{"formula": "BaOsO3", "sg": "Pm-3m", "case": "at 12 GPa", "xc": "BEEF-vdW", "lowest optical-branch frequency at the BZ center (negative for an imaginary mode) [cm⁻¹]": 132.1}
{"formula": "trigonal F2O6P2Te", "sg": "P-3", "case": "+1% isotropic strain within the (0001) plane", "xc": "SevenNet-0+D3(BJ) (machine-learned potential)", "lowest optical-branch frequency at the BZ center (negative for an imaginary mode) [cm⁻¹]": -68.03}
{"formula": "triclinic BiLa3O12Sc4", "sg": "P1", "xc": "PBEsol", "lowest optical-branch frequency at the BZ center (negative for an imaginary mode) [cm⁻¹]": 31.23, "average high-frequency dielectric constant": 5.362, "direction-averaged n(0)": 2.316}
{"formula": "tetragonal Ag3Co4Ti", "sg": "I4/mmm", "xc": "r2SCAN", "remark": "doubtful", "lowest optical-branch frequency at the BZ center (negative for an imaginary mode) [cm⁻¹]": 89.78}
{"formula": "monoclinic Ga2O3", "sg": "C2/m", "xc": "r2SCAN", "lowest optical-branch frequency at the BZ center (negative for an imaginary mode) [cm⁻¹]": 57.58}
{"formula": "FrKF2", "sg": "R-3m", "case": "-2.4% biaxial strain in the (0001) plane", "xc": "r2SCAN", "lowest optical-branch frequency at the BZ center (negative for an imaginary mode) [cm⁻¹]": 67.25, "average high-frequency dielectric constant": 2.301, "direction-averaged n(0)": 1.517, "extraordinary minus ordinary refractive index": -0.036}
{"formula": "tetragonal Al2FeIr2PdTi2", "sg": "P-4m2", "xc": "r2SCAN", "lowest optical-branch frequency at the BZ center (negative for an imaginary mode) [cm⁻¹]": 110.8}
{"formula": "orthorhombic BPd2", "sg": "Pnnm", "case": "uniaxial [001] strain of -1%", "xc": "HSE06", "lowest optical-branch frequency at the BZ center (negative for an imaginary mode) [cm⁻¹]": 99.53}
{"formula": "tetragonal Ag2BaPtSi", "sg": "I4mm", "xc": "PBEsol", "lowest optical-branch frequency at the BZ center (negative for an imaginary mode) [cm⁻¹]": 67.80, "ab-plane electron-phonon resistivity at 300 K [μΩ cm]": 34.77, "300 K lattice-scattering resistivity along c [μΩ cm]": 30.02, "electron-phonon interaction constant lambda": 0.547, "mean free path of electrons at 300 K [nm]": 5.051}
{"formula": "rhombohedral CdCu2Hg2Te5", "sg": "R3m", "xc": "r2SCAN", "lowest optical-branch frequency at the BZ center (negative for an imaginary mode) [cm⁻¹]": 15.25}
{"formula": "monoclinic AgAl4Mg", "sg": "C2/m", "xc": "MACE-MPA-0 (machine-learned potential)", "lowest optical-branch frequency at the BZ center (negative for an imaginary mode) [cm⁻¹]": 72.99}
{"formula": "orthorhombic ordered Cd0.2Hg0.8S0.4Se0.6", "sg": "Imm2", "xc": "r2SCAN", "lowest optical-branch frequency at the BZ center (negative for an imaginary mode) [cm⁻¹]": 14.57}
{"formula": "VAu", "sg": "Pmma", "xc": "HSE06", "lowest optical-branch frequency at the BZ center (negative for an imaginary mode) [cm⁻¹]": 67.59}
{"formula": "antiperovskite Ca3OSn", "case": "-4.5% uniaxial deformation along [111], cell otherwise fixed", "xc": "r2SCAN", "lowest optical-branch frequency at the BZ center (negative for an imaginary mode) [cm⁻¹]": 114.2}
{"formula": "monoclinic Mo2S5SeSn", "sg": "Cm", "case": "-1% isotropic strain within the (001) plane", "xc": "r2SCAN+rVV10", "lowest optical-branch frequency at the BZ center (negative for an imaginary mode) [cm⁻¹]": 78.81}
{"formula": "tetragonal Ca3S4Sn", "sg": "P4/mmm", "xc": "PET-OMat-S (machine-learned potential)", "lowest optical-branch frequency at the BZ center (negative for an imaginary mode) [cm⁻¹]": 50.31}
{"formula": "trigonal Se3Te3TiZr2", "sg": "P3m1", "xc": "r2SCAN+rVV10", "lowest optical-branch frequency at the BZ center (negative for an imaginary mode) [cm⁻¹]": 20.57}
{"formula": "tetragonal CaPPd2Si", "sg": "I4mm", "xc": "MACE-MPA-0 (machine-learned potential)", "lowest optical-branch frequency at the BZ center (negative for an imaginary mode) [cm⁻¹]": 80.09}
{"formula": "Hf2SnN MAX phase", "sg": "P63/mmc", "xc": "PBEsol", "lowest optical-branch frequency at the BZ center (negative for an imaginary mode) [cm⁻¹]": 53.34}
{"formula": "tetragonal Co4Si", "sg": "I4/m", "case": "uniaxial [001] strain of -1%", "xc": "MACE-MPA-0 (machine-learned potential)", "lowest optical-branch frequency at the BZ center (negative for an imaginary mode) [cm⁻¹]": 169.0}
{"formula": "CuAu-ordered CuAlSe2", "sg": "P-4m2", "case": "-1.6% uniaxial strain along [110]", "xc": "r2SCAN+D3(BJ)", "lowest optical-branch frequency at the BZ center (negative for an imaginary mode) [cm⁻¹]": 53.57}
{"formula": "orthorhombic ordered Mg0.2Cd0.2Zn0.6Te", "sg": "Imm2", "xc": "PET-MAD-S 1.6 (machine-learned potential)", "lowest optical-branch frequency at the BZ center (negative for an imaginary mode) [cm⁻¹]": 34.13, "average κ_L at 300 K [W/(m K)]": 7.366, "directionally averaged lattice thermal conductivity at 300 K without isotope scattering [W/(m K)]": 7.597}
{"formula": "cubic O6PbSr2Ti", "sg": "Fm-3m", "xc": "MACE-MPA-0 (machine-learned potential)", "lowest optical-branch frequency at the BZ center (negative for an imaginary mode) [cm⁻¹]": -167.1}
{"formula": "monoclinic ordered Mg0.25Cd0.5Hg0.25Se0.25Te0.75", "sg": "Cm", "xc": "PET-OMat-S (machine-learned potential)", "lowest optical-branch frequency at the BZ center (negative for an imaginary mode) [cm⁻¹]": 25.68}
{"formula": "AgCuTlInTe4", "sg": "I-4", "xc": "PBEsol", "lowest optical-branch frequency at the BZ center (negative for an imaginary mode) [cm⁻¹]": 33.20}
{"formula": "trigonal ordered Mg0.125Cd0.25Zn0.625Te", "sg": "P3m1", "xc": "PBEsol", "lowest optical-branch frequency at the BZ center (negative for an imaginary mode) [cm⁻¹]": 15.99}
{"formula": "rhombohedral ordered PbZnS1.5Se0.5", "sg": "R3m", "xc": "PET-OMAD-S (machine-learned potential)", "lowest optical-branch frequency at the BZ center (negative for an imaginary mode) [cm⁻¹]": -25.41}
{"formula": "C40 NbSi2", "sg": "P6422", "xc": "SevenNet-0 (machine-learned potential)", "lowest optical-branch frequency at the BZ center (negative for an imaginary mode) [cm⁻¹]": 104.8}
{"formula": "TiAgCu", "sg": "I4mm", "case": "on the lattice of ZrAgCu", "xc": "r2SCAN", "lowest optical-branch frequency at the BZ center (negative for an imaginary mode) [cm⁻¹]": 124.6}
{"formula": "Ba2CuO3", "sg": "Immm", "case": "+1% uniaxial strain along [001], other dimensions held", "xc": "r2SCAN", "lowest optical-branch frequency at the BZ center (negative for an imaginary mode) [cm⁻¹]": 87.81}
{"formula": "Ti2Ni", "sg": "I4/mmm", "case": "+2.4% biaxial strain in the (001) plane, other dimensions held", "xc": "r2SCAN", "lowest optical-branch frequency at the BZ center (negative for an imaginary mode) [cm⁻¹]": 157.8}
{"formula": "rhombohedral CLuSSc", "sg": "R3m", "xc": "PET-OMat-S (machine-learned potential)", "lowest optical-branch frequency at the BZ center (negative for an imaginary mode) [cm⁻¹]": 146.6}